Formula, Space group, Functional, Result
Mg3Rh2Ag2 intermetallic, Cmmm, DFT (r2SCAN), EFG V_zz (Rh) 2.10 ×10²¹ V/m²; EFG asymmetry (Rh) 0.33; EFG V_zz (Ag) -6.17 ×10²¹ V/m²; EFG asymmetry (Ag) 0.76
potassium sodium bromide KNa3Br4, Cmmm, r²SCAN+rVV10, average partial charge on potassium by Bader partitioning 0.82 e; average partial charge on sodium by Bader partitioning 0.88 e; average partial charge on bromine by Bader partitioning -0.86 e
α-OsP4, -, DFT (r2SCAN), bulk-to-shear modulus ratio 1.42; longitudinal speed of sound 7.15 km/s; S-wave velocity V_S 4.31 km/s; mean sound speed 4.76 km/s; T_Debye 569 K; amorphous limit of the lattice thermal conductivity 1.4 W/mK
BaSr4Ca2 intermetallic, C2/m, DFT (r2SCAN), bulk modulus K 12 GPa
AlSbSeCl4, I-4, r²SCAN+rVV10, EFG V_zz (Al) -1.30 ×10²¹ V/m²; EFG asymmetry (Al) 0.83; absolute value of eQV_zz/h at the aluminum nucleus 4.62 MHz; frequency of the uppermost Al NQR line 1.26 MHz; EFG V_zz (Sb) -16.4 ×10²¹ V/m²; EFG asymmetry (Sb) 0.29
Sc2Ir2Al intermetallic, Immm, DFT (r2SCAN), modulus of elasticity in shear 50.2 GPa; Young's modulus (Y) 136 GPa; Poisson's ratio 0.35; crystallographic density D_x 9.41 g/cm3; K 151 GPa; universal anisotropy index (5G_V/G_R + K_V/K_R − 6) 1.6
CaIrZn11 intermetallic, C2/m, DFT (r2SCAN), EFG V_zz (Ca) -2.07 ×10²¹ V/m²; EFG asymmetry (Ca) 0.18; absolute value of eQV_zz/h at the calcium nucleus 2.04 MHz; frequency of the uppermost Ca NQR line 0.435 MHz
strontium neptunium nitride Sr5NpN5, C2, DFT (r2SCAN), m_e* (DOS) 2.4 m_0; N_c at 300 K 9.1e+19 cm⁻³; energy offset of the next same-spin conduction band 0.24 eV; effective hole mass 3.8 m_0; valence-band density-of-states effective mass 7.1 m_0; valence band effective density of states N_v at 300 K 4.7e+20 cm⁻³